{"formula": "Hf2Ta2CN3", "sg": "P-3m1, no. 164", "xc": "r²SCAN", "density of states within about 0.4 eV of the Fermi energy [states/eV per atom]": 0.298}
{"formula": "RhPtCuAl intermetallic", "sg": "F-43m, no. 216", "case": "iridium incorporated on the platinum sublattice, 1/8 substitution", "xc": "PBEsol", "density of states within about 0.4 eV of the Fermi energy [states/eV per atom]": 0.539}
{"formula": "Y2Cu2Te", "sg": "P-6m2", "xc": "HSE06", "density of states within about 0.4 eV of the Fermi energy [states/eV per atom]": 0.525}
{"formula": "Ni3Ti-type TiPt3", "case": "scandium incorporated on the platinum sublattice (site 1 of 2), 1/24 substitution", "xc": "HSE06", "density of states within about 0.4 eV of the Fermi energy [states/eV per atom]": 0.311}
{"formula": "Ti5Cu3Al2 intermetallic", "sg": "P3m1, no. 156", "xc": "r2SCAN+D3(BJ)", "density of states within about 0.4 eV of the Fermi energy [states/eV per atom]": 0.764}
{"formula": "V3RuRh4 intermetallic", "sg": "Amm2, no. 38", "xc": "r2SCAN+rVV10", "remark": "doubtful: a missing or small moment may come from starting with too little spin, or none", "density of states within about 0.4 eV of the Fermi energy [states/eV per atom]": 0.954}
{"formula": "PdAgF4", "sg": "C2/c", "xc": "HSE06", "density of states within about 0.4 eV of the Fermi energy [states/eV per atom]": 0.261}
{"formula": "Y8P4Se3", "sg": "C2/m, no. 12", "xc": "HSE06", "density of states within about 0.4 eV of the Fermi energy [states/eV per atom]": 0.294}
{"formula": "Pt2Se3Te", "sg": "P3m1, no. 156", "case": "neutral platinum antisite on the tellurium site (site 2 of 2), 36-atom simulation cell", "xc": "HSE06+D3(BJ)", "remark": "doubtful: the average over energy may be far from the value at the Fermi level itself, and can even change the other way", "density of states within about 0.4 eV of the Fermi energy [states/eV per atom]": 0.183}
{"formula": "MgCu2Zn10 intermetallic", "sg": "P-1, no. 2", "case": "neutral zinc vacancy defect (14-fold site), 26-atom simulation cell", "xc": "r2SCAN+D3(BJ)", "density of states within about 0.4 eV of the Fermi energy [states/eV per atom]": 0.269}
{"formula": "protactinium diphosphide", "sg": "P4/nmm, no. 129", "case": "neutral protactinium vacancy defect, 24-atom simulation cell", "xc": "PBEsol", "density of states within about 0.4 eV of the Fermi energy [states/eV per atom]": 0.580}
{"formula": "Zr2Pd2Cu2GaAl", "sg": "P-4m2, no. 115", "xc": "r2SCAN+D3(BJ)", "density of states within about 0.4 eV of the Fermi energy [states/eV per atom]": 0.382}
{"formula": "zirconium titanium nitride Zr3Ti2N5", "sg": "C2/m, no. 12", "case": "hafnium incorporated on the zirconium sublattice (site 1 of 2), 1/15 substitution", "xc": "optPBE-vdW", "density of states within about 0.4 eV of the Fermi energy [states/eV per atom]": 0.391}
{"formula": "titanium oxide Ti4O5", "sg": "I4/m, no. 87", "case": "lead incorporated on the titanium sublattice, 1/16 substitution", "xc": "GFN1-xTB (tight binding)", "density of states within about 0.4 eV of the Fermi energy [states/eV per atom]": 1.790}
{"formula": "PtPd2Al intermetallic", "sg": "I4/mcm, no. 140", "case": "silver incorporated on the platinum sublattice, 1/8 substitution", "xc": "r²SCAN", "density of states within about 0.4 eV of the Fermi energy [states/eV per atom]": 0.515}
{"formula": "ScTiNi intermetallic", "sg": "P-62m, no. 189", "xc": "HISS", "density of states within about 0.4 eV of the Fermi energy [states/eV per atom]": 0.452}
{"formula": "tin silicide Sn3Si2", "sg": "Imm2, no. 44", "xc": "PBEsol", "density of states within about 0.4 eV of the Fermi energy [states/eV per atom]": 0.095}
{"formula": "Sr4Zn intermetallic", "sg": "I4/mmm, no. 139", "case": "copper incorporated on the zinc sublattice, 1/5 substitution", "xc": "r²SCAN", "density of states within about 0.4 eV of the Fermi energy [states/eV per atom]": 1.037}
{"formula": "La2PtPd3Al4 intermetallic", "sg": "P-4m2, no. 115", "case": "silicon incorporated on the aluminum sublattice (site 2 of 3), 1/16 substitution", "xc": "HISS", "density of states within about 0.4 eV of the Fermi energy [states/eV per atom]": 0.548}
{"formula": "Mg2LaPt2", "sg": "P4/mmm", "case": "neutral Pt-on-La antisite, 30-atom cell", "xc": "PBEsol", "density of states within about 0.4 eV of the Fermi energy [states/eV per atom]": 0.463}
{"formula": "Sr2CuO3", "sg": "Immm", "case": "Ir substituting for Sr, 1 in 10", "xc": "PBEsol", "density of states within about 0.4 eV of the Fermi energy [states/eV per atom]": 0.303}
{"formula": "Ta4WMo5 intermetallic", "sg": "P4/mmm, no. 123", "xc": "PBEsol", "density of states within about 0.4 eV of the Fermi energy [states/eV per atom]": 0.595}
{"formula": "scandium zirconium gallium nitride Sc2ZrGaN", "sg": "P4/mmm, no. 123", "case": "neutral native scandium interstitial, 40-atom simulation cell", "xc": "r²SCAN", "density of states within about 0.4 eV of the Fermi energy [states/eV per atom]": 0.559}
{"formula": "Pd3PtZn2 intermetallic", "sg": "P4/mmm, no. 123", "xc": "r²SCAN", "density of states within about 0.4 eV of the Fermi energy [states/eV per atom]": 0.577, "shear modulus (VRH average) [GPa]": 61.70, "Hill Young's modulus E_H [GPa]": 166.3, "C11 [GPa]": 267.8, "C12 [GPa]": 114.3, "C13 [GPa]": 165.7}
{"formula": "VTaO4", "sg": "I-4m2", "case": "neutral O vacancy (next to 1 Ta and 2 V), 30-atom cell", "xc": "HSE06", "density of states within about 0.4 eV of the Fermi energy [states/eV per atom]": 0.093, "degree of spin polarisation around E_F [%]": 57.54, "net magnetic moment of the simulation cell (spin only) [μB]": 11.67, "largest single-site spin moment (m_max) [μB]": 2.023}
{"formula": "TaNb8 intermetallic", "sg": "I4/mmm, no. 139", "case": "neutral niobium vacancy defect (next to 8 Nb), 27-atom simulation cell", "xc": "HSE06", "density of states within about 0.4 eV of the Fermi energy [states/eV per atom]": 1.114}
{"formula": "MnSnSb2O8", "sg": "Cmmm, no. 65", "case": "neutral native oxygen interstitial, 24-atom simulation cell", "xc": "HSE06", "remark": "not the ground state", "density of states within about 0.4 eV of the Fermi energy [states/eV per atom]": 0.047, "degree of spin polarisation around E_F [%]": 97.98, "net magnetic moment of the simulation cell (spin only) [μB]": 10, "largest single-site spin moment (m_max) [μB]": 4.323}
{"formula": "La9ScSn2", "sg": "P4/mmm", "case": "neutral La vacancy (site 4 of 4), 24-atom cell", "xc": "r²SCAN", "density of states within about 0.4 eV of the Fermi energy [states/eV per atom]": 1.251}
{"formula": "Sc6P2S3O", "sg": "P-1", "case": "neutral Sc vacancy (next to 2 O, 1 P and 3 S), 36-atom cell", "xc": "r²SCAN", "density of states within about 0.4 eV of the Fermi energy [states/eV per atom]": 0.351}
{"formula": "MnFe3PtNi3", "sg": "Imm2", "xc": "r²SCAN", "density of states within about 0.4 eV of the Fermi energy [states/eV per atom]": 0.654, "degree of spin polarisation around E_F [%]": -55.15, "largest single-site spin moment (m_max) [μB]": 3.483}
{"formula": "V4In2CN", "sg": "P-3m1", "case": "B substituting for N, 1 in 4", "xc": "r²SCAN", "density of states within about 0.4 eV of the Fermi energy [states/eV per atom]": 0.707}
{"formula": "ZrPd14In intermetallic", "sg": "P4/mmm, no. 123", "case": "neutral palladium vacancy defect (site 1 of 5), 32-atom simulation cell", "xc": "HSE06", "density of states within about 0.4 eV of the Fermi energy [states/eV per atom]": 0.701}